Simulation summary

monoclinic HfO2 (P21/c), S on O's site next to Sn on Hf's site by HSE06 hybrid DFT (remark: the host may rearrange around S_O–Sn_Hf(+6); S_O–Sn_Hf(+6) may not be converged; a level of S_O–Sn_Hf may be missing) -> net magnetic moment of the defect with charge +6 0 μ_B
α-Al<sub>2</sub>O<sub>3</sub>, V<sub>Al</sub>–Ca<sub>Al</sub> by HSE06 hybrid DFT (remark: Ca_Al–v_Al(0) can rearrange into a lower defect; Ca_Al–v_Al can rearrange into a lower defect) -> net magnetic moment of the defect with charge 0 2 μ_B
ordered Hf<sub>0.5</sub>Zr<sub>0.5</sub>O<sub>2</sub> (Pc, #7), Ti<sub>Hf</sub>–Sc<sub>Hf</sub>, long-range-ordered alloy by HSE06 hybrid DFT -> net magnetic moment of the defect with charge 0 1 μ_B, net magnetic moment of the defect with charge -1 0 μ_B, net magnetic moment of the defect with charge -2 1 μ_B, net magnetic moment of the defect with charge -3 2 μ_B
4H-SiC, B<sub>C</sub> by HSE06 hybrid DFT -> net magnetic moment of the defect with charge +1 2 μ_B, net magnetic moment of the defect with charge 0 1 μ_B, net magnetic moment of the defect with charge -1 0 μ_B